First-principles data

Within r²SCAN, orthorhombic RbPaS3 [Cmcm, no. 63] is found to have an energy of formation of -1.81 eV per atom.
Within r2SCAN+U, tetragonal LiFeCr2O8 [P-4, no. 81] is found to have a density of 2.05 g/cm³.
ScH2 [Pnma] was studied in PBE, where its density equals 2.96 g/cm³, its energy above competing phases equals 184 meV/atom, its cohesive energy equals 3.38 eV/atom and its states at Fermi level equals 0.55 per eV per atom. Experiment gives ScH2 (CaF2 type, Fm-3m) a density of 2.851 g/cm³ (298 K).
rhombohedral CsTlY2Te4 [R-3m, no. 166] was studied in HSE06, where its calculated band gap equals 1.51 eV.
Within r²SCAN, tetragonal TaMn4Ni [P4/mmm, no. 123] is found to have a volume of 14.2 Å³ per atom.
triclinic Lu2HfO5 [P-1, no. 2] was studied in r²SCAN, where its calculated least direct gap equals 4.47 eV.
tetragonal Rh4Ga [I4/m, no. 87] was studied in PBE, where its density equals 11.33 g/cm³, its energy above competing phases equals 17 meV/atom, its cohesive energy equals 5.35 eV/atom and its states at Fermi level equals 1.25 per eV per atom.
monoclinic Y2Te3 [P21/m, no. 11] was studied in r2SCAN+rVV10, where its volume equals 34.6 Å³ per atom.
cubic Co2ZrSb [Fm-3m, no. 225] was studied in r²SCAN, where its largest atomic moment equals 1.49 μB, its magnetisation equals 0.54 T, its size of the spin polarisation at Fermi level equals 15 % and its lead of parallel spins over the best other order equals 61 meV per magnetic atom.
Within HSE06 under pressure (with r2SCAN's cells and pressures), monoclinic In2PaF7 [C2/c, no. 15] is found to have a least direct HSE06 gap's slope with the logarithm of the volume of 2.86 eV.
BaSi6N8 [Imm2] was studied in r²SCAN, where its energy of formation equals -1.32 eV per atom.
Within HSE06, rhombohedral SrNiF6 [R-3m, no. 166] is found to have a calculated least direct gap of 3.92 eV.
Within r²SCAN, Gd6CoSi3 [Immm] is found to have an energy of formation of -0.55 eV per atom.
Within HSE06, tetragonal La3YN4 [P4/mmm, no. 123] is found to have a calculated band gap of 0.64 eV.
La3Cr2N6 [I4/mmm] (no spin) was studied in r²SCAN, where its bulk modulus equals 167 GPa.
Within r²SCAN, orthorhombic Pa2O5 [Cmmm, no. 65] is found to have a net moment of 0.00 μB per atom.
Within r²SCAN, monoclinic K2VAsO5 [Pm, no. 6] is found to have a volume of 17.6 Å³ per atom.
Within r2SCANh, monoclinic Ba2Hf3O8 [C2/m, no. 12] is found to have a calculated band gap of 5.53 eV.
Within r²SCAN, KAlTiO4 [I-4] is found to have a net moment of 0.00 μB per atom.
KFe2(PO4)2 [P21/c] was studied in r2SCAN+U, where its energy of formation equals -2.29 eV per atom.
UO3 [C2221] (no spin) was studied in r²SCAN, where its bulk modulus equals 54 GPa.
Within r2SCAN+rVV10, CsMnP [P4/nmm] is found to have a spin polarisation of a current along its best direction of 0.0 %, a largest altermagnetic splitting of 0.00 eV and a mean altermagnetic splitting of 0.000 eV.
Within a study of an altermagnet's splitting in HSE06 (with r2SCAN+U's k-mesh correction), libethenite-type Co2(PO4)(OH) (remark: from a coarse k-mesh) is found to have a mean altermagnetic splitting in HSE06 of 0.007 eV.
Within PBE, monoclinic KNa5O3 [P21/m, no. 11] is found to have a density of 2.26 g/cm³ and a cohesive energy of 2.88 eV/atom.